Calculations on Ti-site Al in amorphous Ti42C17N41 (averaged over the different sites) with RPBE on r2SCAN geometries (remark: not checked against measurements; a learned potential made the glass; only 2 sites gave a value; sites were chosen for an easy hop of the host's atom) yield a solute–vacancy binding energy for an adjacent Ti vacancy (positive = attraction) of 0.18 eV and a vacancy-assisted diffusion activation energy measured from the Ti self-diffusion value (difference of migration barriers, less the binding to the vacancy) of -0.64 eV.